r²SCAN run on Σ3 (110) twist grain boundary in diamond-cubic Si (remark: from thin grains and few k-points, so it can be tenths of an eV off) finished: position of the highest occupied level relative to the bulk valence band edge = -0.05 eV, lowest empty level relative to the bottom of the bulk conduction band = 0.13 eV
harmonic transition-state theory on optB88-vdW//rev-vdW-DF2 run on the reaction cyclo[CH(SiCl)CHCHCHCH]* → (Cp)* + SiCl* on Ni-terminated δ-Ni2Si(100) (axes b < a < c) (remark: the same calculation in rev-vdW-DF2 missed its lab check on barriers) finished: log10 of the forward rate coefficient in s⁻¹ at 200 °C = 7.4, log10 of the forward rate coefficient in s⁻¹ at 300 °C = 8.5, log10 of the forward rate coefficient in s⁻¹ at 400 °C = 9.3, log10 of the reverse reaction rate per site in s⁻¹ at unit coverages and 300 °C = 7.8
LAK on r2SCAN geometries run on amorphous ternary oxide containing indium and gallium in a mole ratio of 1 to 5, Ga atom (neighbours O at 1.81, 1.86, 1.88 and 1.89 Å; nearest metal Ga at 3.04 Å; 4.7 Å from the defect) at an O vacancy (charge +1; the missing O was bonded to 3 Ga; nearest metals Ga at 1.5 Å, Ga at 2.4 Å, Ga at 2.7 Å, Ga at 2.8 Å and Ga at 3.1 Å) (remark: a learned potential made the glass; it may ionize in a larger cell; this form is never the stable one in HSE06) finished: s-orbital spin population in the atom's PAW sphere = 0.010 electrons, p-orbital spin population in the atom's PAW sphere = 0.006 electrons, d spin density integrated over the atom's PAW sphere = 0.000 electrons
detailed balance with unit sticking on optB88-vdW//rev-vdW-DF2 run on SiCl2 adsorbed on Si-terminated MnP-type RhSi(011) (axes b < a < c) (remark: the same calculation in rev-vdW-DF2 missed its lab check on binding energies) finished: base-10 logarithm of the desorption rate constant in s⁻¹ at 200 °C = -10.4, base-10 logarithm of the desorption rate constant in s⁻¹ at 300 °C = -5.7, base-10 logarithm of the desorption rate constant in s⁻¹ at 400 °C = -2.4
B2GP-PLYP-D3(BJ)//ωB97X-D3(BJ) run on the gas-phase dissociation SeO2Br2 → SeO2Br + Br (remark: not checked against measurements) finished: dissociation energy at 0 K = 1.45 eV
HSE06 run on a Si vacancy near the interface of HfO2 on Si(001), 0.3 Å into the Si from interface 1, the upper (001) face of Si against HfO2, at a site bonded to 2 O + 2 Si (remark: one site in one model; shallow levels aren't counted; includes a wider rearrangement of the stack) finished: stable charge state throughout the Si band gap = 0.00 e
ωB97M(2) with measured sublimation enthalpies and rev-vdW-DF2's formation energy of the solid run on reaction WCl6(gas) + 7/2 SiH3N(CH3)2(gas) ⟶ WSi2(solid) + 3/2 SiCl4(gas) + 7/2 HN(CH3)2(gas) + 7/2 H2(gas) (remark: the same calculation in ωB97M-V missed its lab check) finished: ΔrH(298 K) = -4.59 eV
PBEsol run on Gd,Nb-codoped polar orthorhombic ZrO2 (Pca2₁) with 3.12% Gd and 3.12% Nb on the cation sites, fully relaxed Zr30GdNbO64 supercell, one special quasi-random structure finished: orientationally averaged static dielectric constant, clamped cell = 27.0, εaa(0) at fixed strain, a being the long axis = 23.1, static dielectric tensor component ε22 at constant strain = 29.6, εc at fixed strain (static, polar axis) = 28.2
scalar-relativistic Hartree-Fock run on isolated neutral Fe–Sn atom pair, lowest state identified, spin-unrestricted SCF (remark: unlike r2SCAN's) finished: 2M_S at R = 1.5 Å = 6, 2M_S at R = 1.6 Å = 6
r²SCAN run on sapphire (alumina), substitutional osmium on the aluminum site (Os_Al), total spin moment of 2 μB in the +1 charge state and 1 μB in the 0 charge state (remark: from an extrapolated curve; such barriers missed their lab check, and real ones can be far lower) finished: height of the crossing point above the initial-state minimum in the configuration coordinate diagram, hole capture at q = 0 = 0.89 eV
PBEsol ΔSCF on r2SCAN+rVV10 geometries run on α-quartz SiO2(0001) with 9.7 geminal silanols per nm², C atom (in C3H10N, which has no bond to the surface; bonded to 3 H and C) of reacted HNEtMe (turned into C3H10N (with H from the slab, with no bond to the surface)), coverage 0.70 per nm² (remark: not checked against measurements; other products may be lower) finished: core-level C 1s binding-energy shift (relative to C bonded to 3 H and C in gaseous HNEtMe) = 0.44 eV
r2SCAN+rVV10 run on dual cation-doped m-ZrO2 (P21/c) with Y on 3.12% and Ga on 3.12% of cation sites and charge-compensating vacancies on 1.56% of O sites, fully relaxed Zr30YGaO63 supercell, one special quasi-random structure finished: effective coordination number of Y = 6.8, d_mean(Y), bond length = 2.256 Å, effective coordination number of Zr = 6.6, d_mean(Zr), bond length = 2.139 Å, effective coordination number of Ga = 4.5, d_mean(Ga), bond length = 1.954 Å
r²SCAN run on ruthenium (P6_3/mmc), fluorine interstitial defect (F_i), preferred site, F with 4 Ru nearest neighbors, HF as F source and H2 as by-product (remark: not checked against measurements) finished: solution energy E_sol excluding zero-point energy = 5.94 eV, solution energy E_sol including zero-point energy = 5.93 eV
B2GP-PLYP-D3(BJ)//ωB97X-D3(BJ) run on the gas-phase dissociative electron attachment e⁻ + SnMe3(CH2tBu) → SnMe2(CH2tBu) + CH3⁻ (remark: not checked against measurements) finished: thermodynamic energy threshold E_thr at 0 K = 2.94 eV
RPBE on rescaled rev-vdW-DF2 geometries run on interstitially dissolved Cl in the subsurface region of IrAl(110) terminated by Al and Ir, 2.0 Cl atoms/nm², lowest-energy site 2.15–4.3 Å below the surface (remark: the same calculation in rev-vdW-DF2 missed its lab check on pure metals; a whole plane shifted sideways, so it may depend on the slab's size) finished: absorption energy of chlorine with respect to gaseous HCl minus half a molecule of H2 (negative values are exothermic) = 8.14 eV, energy with respect to surface-adsorbed Cl = 8.67 eV
r2SCAN+rVV10 run on one selenium atom on free-standing single-layer hexagonal BN containing a single nitrogen vacancy, the relaxed defect's two sides differ, and one is called the upper, where it lands from below finished: height above the sheet's mid-plane = -1.59 Å, net atomic charge of Se from Bader analysis = -0.93 e, magnetic moment in the PAW sphere of Se = 0.07 μB, minimum Se(guest)–B(sheet) distance = 2.06 Å, maximal single-atom displacement in the host sheet = 0.66 Å, total magnetization = 1 Bohr magnetons